DFT results

Q: What does DFT-LDA give for V₁₂GeAs₃ (Fm3̄) (remark: doubtful: it includes the strain energy of another functional's geometry)?
A: The V₃Ge–V₃As mixing energy (Pm3̄n endmembers as reference) is -1.836 meV/atom.

Task: estimate the HSE06 hybrid DFT result for V6GeAs (Pm-3) (remark: doubtful: it includes the strain energy of another functional's geometry).
Answer: V₃Ge–V₃As mixing energy (Pm3̄n endmembers as reference) -9.844 meV/atom